an O vacancy with added 2 H near the interface of SiO2 on the polar faces of GaN, 2.5 Å into the amorphous SiO2 from interface 1, the Ga face, (0001), of GaN against SiO2 by r²SCAN (remark: one site in one model; shallow levels aren't counted; the passivant doesn't stay bonded at the defect; the defect moves or rebonds away from this site) -> stable charge with the Fermi level at the VBM of GaN 4 e, stable charge with the Fermi level at the CBM of GaN 0.00 e
nitrogen dangling bond with three Ga neighbours plus an added F atom, near the interface of SiO2 grown on the polar faces of Al0.25Ga0.75N, d = 1.1 Å into Al0.25Ga0.75N, interface 2: N-polar Al0.25Ga0.75N(000-1)/SiO2 by HSE06 (remark: one site in one model; the passivant doesn't stay bonded at the defect; the defect moves or rebonds away from this site) -> net spin moment (charge state -2) 0.00 μB, length of the F atom's shortest bond, to Ga (charge state -2) 1.898 Å, intrinsic atomic orbital (IAO) charge of the F atom (charge state -2) -0.50 e
wurtzite GaN (space group No. 186), S_N-V_N complex, charge +1, spin 1/2, about C1 symmetry, nucleus: Ga with 3 N at 1.93 to 1.98 Å, 3.09 Å from the atom with the most spin by HSE06 (remark: the isotropic part lacks core polarization) -> principal ⁶⁹Ga hyperfine value (smallest in size) 694 MHz, principal ⁶⁹Ga hyperfine value (middle in size) 696 MHz, principal ⁶⁹Ga hyperfine value (largest in size) 801 MHz
bare β-Si3N4(10-10), surface Si atom (bonded to 4 N; 0.6 Å below the adsorbate-free surface's top heavy atom; one of 3 alike) beside intact adsorbed EtOH, coverage 0.76 per nm² by PBEsol ΔSCF on r²SCAN+rVV10 geometries (remark: its lab check passed, but had no case like this; a bond of the surface opens) -> core-level Si 2p3/2 binding energy (from the vacuum level of the adsorbate-free surface, calibrated to one measured line) 108.13 eV, core-level Si 2p3/2 binding-energy shift (relative to the substrate's own line) 0.86 eV
4H-CSi (space group No. 186), Al_Si-C_i complex, most stable configuration of each charge state by HSE06 (remark: not checked against measurements) -> change in formation energy at a hydrostatic volume change of -1.5% (charge +1, Fermi level at the valence band top) 306 meV, change in formation energy at a hydrostatic volume change of +1.5% (charge +1, Fermi level at the valence band top) -300 meV, change in formation energy at -2% biaxial strain in the (001) plane (charge +1, Fermi level at the valence band top) 594 meV, change in formation energy at +2% biaxial strain in the (001) plane (charge +1, Fermi level at the valence band top) -493 meV, change in formation energy at -1% strain under uniaxial stress along [100] in the most favourable orientation (charge +1, Fermi level at the valence band top) 167 meV, change in formation energy at +1% strain under uniaxial stress along [100] in the most favourable orientation (charge +1, Fermi level at the valence band top) -80 meV
amorphous 4:2:3 indium-gallium-zinc oxide, O atom (neighbours Ga at 1.91 Å (which has 4 O), Zn at 2.03 Å (4 O), In at 2.11 Å (4 O), In at 2.22 Å (5 O); 2.43 Å from the defect) at an O vacancy (charge +2; the missing O was bonded to 2 In, 1 Ga and 1 Zn; nearest metals In at 2.0 Å, Zn at 2.3 Å, Ga at 2.3 Å, In at 2.7 Å and In at 3.4 Å) by LAK with a full core hole on r²SCAN geometries (remark: such values missed their lab check; a learned potential made the glass; the structure isn't a minimum in HSE06) -> shift of the onset of the O K-edge absorption (relative to the same atom without the defect) 0.38 eV, shift of the centroid of the O K-edge absorption (relative to the same atom without the defect) 0.10 eV
reaction Rh(EtCp)* → Rh(cyclo[C(CHCH3)CHCHCHCH])* + H* on Rh(100) by harmonic transition-state theory on optB88-vdW//rev-vdW-DF2 (remark: the same calculation in rev-vdW-DF2 missed its lab check on barriers) -> log10 of the forward rate constant in s⁻¹ (200 °C) 5.4, log10 of the forward rate constant in s⁻¹ (300 °C) 6.7, log10 of the forward rate constant in s⁻¹ (400 °C) 7.7
bixbyite In2O3, Os_In, In site in a shell of 6 O, mean radius 2.19 Å, charge states +3 and +2 with net moments of 2 μB and 3 μB respectively, the +2 state being metastable by r²SCAN (remark: the host also self-traps holes; such barriers missed their lab check, and real ones can be far lower) -> classical capture barrier from the configuration-coordinate curves (hole capture at charge +2) 0.03 eV, Marcus capture barrier (hole capture at charge +2) 0.04 eV
F-modified Ge(100) (12.5 F atoms/nm² added to the clean p(2×2) buckled-dimer surface), recoil ejection of GeF from the surface, kick along the outward surface normal applied to GeF as a unit, 2 Ge-Ge and 2 Ge-F surface bonds, Ge 1.73 Å beneath the topmost atom, 1.28 nm² supercell, T = 0 K by r²SCAN (remark: this method missed its lab check on differences between elements' cohesive energies) -> frozen-atom removal energy (to take neutral GeF far away with every atom frozen) 5.15 eV
gas-phase dissociation NbF5(NHMe2) → NbF4(NHMe2) + F by B2GP-PLYP-D3(BJ)//ωB97X-D3(BJ) (remark: not checked against measurements) -> bond dissociation energy at 0 K 5.46 eV
adsorbate-free Ir(111), band of the skeletal bend at C bonded to Co, Ir and O (mixed with the skeletal bend at Co bonded to six C and three Ir; skeletal bend at Ir bonded to C, Co and 9 Ir; the 2nd highest in wavenumber of 3 such; one mode per cell) at the reacting site after the step CoCp(CO)2 → Co(C5H5)(CO)* + CO*, lateral cell size 1.0 nm² by r²SCAN+rVV10 (remark: not checked against measurements; the product may have lower forms) -> infrared intensity (per cell, field normal to the surface) 0.0 km/mol
O-doped BAs (F-43m, 6.25% of As sites substituted, 2.3×10²¹ cm⁻³), periodic array of neutral dopants, at the undoped r2SCAN lattice, site symmetry mm2 by r²SCAN (remark: not checked against measurements) -> mean linear lattice strain if the cell were freed -0.197 %, linear lattice strain per dopant density -0.86 Å³, calculated change in the band gap from the dopants' lattice strain alone -0.006 eV
interstitial H in amorphous Sn-Zn oxide (Sn:Zn = 1:2), charge +1, as a hydroxyl whose O is bonded to Zn at 2.03 Å, Zn at 2.08 Å, Sn at 2.26 Å, with the next O 1.83 Å from H by r²SCAN (remark: a learned potential made the glass; this method's wavenumbers just missed their lab check) -> harmonic O-H stretch wavenumber 3327 cm-1, O-H bond length 0.987 Å, Bader charge of H 0.61 e
zinc-blende InP, O_P-O_P complex, charge +1, spin 1/2, about Cs symmetry, nucleus: P with 4 In at 2.56 to 2.63 Å, 4.46 Å from the atom with the most spin, mean of 2 alike by HSE06 (remark: this charge is never the stable one) -> net spin on the atom (in its Voronoi cell) 0.018 electrons, net s spin on the atom (in its PAW sphere) 0.002 electrons, net p spin on the atom (in its PAW sphere) 0.007 electrons, net d spin on the atom (in its PAW sphere) 0.001 electrons
cubic SZn, Rh_Zn by HSE06 -> emission width at 300 K (hole capture at charge -1) 0.37 eV
O4SiZr (space group No. 141), Al_Si, charge +1, spin 1, about C2 symmetry, nucleus: Al with 4 O at 1.68 to 1.79 Å, part of the defect, 1.79 Å from the atom with the most spin by r²SCAN on HSE06 geometries (remark: a lower, rearranged state exists; the isotropic part lacks core polarization) -> isotropic ²⁷Al hyperfine coupling a -21.7 MHz, axial ²⁷Al hyperfine coupling b (A∥ = a + 2b) 0.64 MHz